Q: What does PBE+D3(BJ) give for a sheet of InGa3Se4 [Cm] (1 layer)?
A: The electron band mass is 0.16 mₑ.

Task: estimate the DFT (PBE) result for CsKAgInCl6 [F-43m].
Answer: electron band mass 0.27 mₑ

Q: What does DFT (PBE) give for K3NbSe4 [R3c]?
A: The electron band mass is 1.03 mₑ.

Task: estimate the DFT (PBE) result for MgPbSSe [R3m].
Answer: electron band mass 0.29 mₑ

Task: estimate the DFT (PBE) result for Sr2HfTiO6 [I4/m] (remark: doubtful).
Answer: electron band mass 0.77 mₑ

Task: estimate the DFT (PBEsol) result for a 2D form of Bi4Te3S3.
Answer: electron band mass 0.13 mₑ

Q: What does GLLB-SC give for 2H β-gallium(II) selenide?
A: The electron band mass is 0.14 mₑ.
As measured, GaSe (P63/mmc) has an electron mass of 1.6 m_e (hexagonal, along c).

Q: What does DFT (PBE) give for GaAlIn2O6 [Cm]?
A: The electron band mass is 0.21 mₑ.

Task: estimate the r2SCAN+rVV10 result for Li2NbBiO6 [R3].
Answer: electron band mass 0.68 mₑ

Task: estimate the DFT (PBEsol) result for Cd2BiSbGa2S8 [C2] (remark: doubtful).
Answer: electron band mass 0.49 mₑ

Q: What does r2SCAN+D3(BJ) give for a 2D form of beta-indium monoselenide (1L nanosheet)?
A: The electron band mass is 0.20 mₑ.

Q: What does DFT (LDA) give for a 2D form of bismuth(III) telluride (Bi2Te3) [R-3m] (2-layer)?
A: The electron band mass is 0.08 mₑ.

Task: estimate the DFT (LDA) result for Cs2PtClF5 [I4mm].
Answer: electron band mass 1.09 mₑ

Task: estimate the DFT (PBE) result for SiAsPO7 [P2_1].
Answer: electron band mass 0.58 mₑ

Q: What does DFT (PBE) give for ScInO3 [R3c]?
A: The electron band mass is 0.40 mₑ.

Task: estimate the vdW-DF-C09 result for Li4AlTaO6 [Amm2].
Answer: electron band mass 1.40 mₑ

Q: What does RPBE+D3 give for Zn3SeTe2 [P3m1]?
A: The electron band mass is 0.10 mₑ.

Task: estimate the mBJ result for SrCaAu4O8 [I-4].
Answer: electron band mass 3.54 mₑ

Task: estimate the DFT (PBE) result for InGaAl4N6 [R3].
Answer: electron band mass 0.24 mₑ

Q: What does PBE+D3(BJ) give for Au4Br3Cl [Imm2]?
A: The electron band mass is 0.19 mₑ.

Task: estimate the DFT (PBE) result for NaLiTaNbO6 [R3].
Answer: electron band mass 1.17 mₑ

Task: estimate the PBE+D3(BJ) result for ZnGeBr6 [R3].
Answer: electron band mass 0.55 mₑ

Task: estimate the PBE+D3 result for Zn3CdCl6Br2 [P3m1].
Answer: electron band mass 0.36 mₑ

Task: estimate the DFT (PBEsol) result for Sc2GeSiO7 [Cm].
Answer: electron band mass 2.20 mₑ

Task: estimate the DFT (PBE) result for SnGe2S2O4 [P1].
Answer: electron band mass 0.36 mₑ

Task: estimate the DFT (PBE) result for InGaAl2O6 [R32].
Answer: electron band mass 0.28 mₑ

Q: What does PBE+D3(BJ) give for a 2D form of WMoSe4 [Pmma] (1L nanosheet) (remark: doubtful)?
A: The electron band mass is 0.68 mₑ.

Task: estimate the DFT (PBEsol) result for HfSn2GeO8 [Pmmm].
Answer: electron band mass 0.25 mₑ

Q: What does DFT (r2SCAN) give for Cs2TeBr3Cl3 [Fmm2]?
A: The electron band mass is 0.51 mₑ.

Q: What does DFT (PBEsol) give for Ga2AlP2As [Imm2] (remark: doubtful)?
A: The electron band mass is 0.36 mₑ.

Q: What does DFT (PBE) give for GaAl3PSbAs2 [Amm2] (remark: doubtful)?
A: The electron band mass is 0.12 mₑ.

Q: What does PBE+D3(BJ) give for a sheet of Hf3ZrS4Se4 [Pm] (2 layers)?
A: The electron band mass is 0.36 mₑ.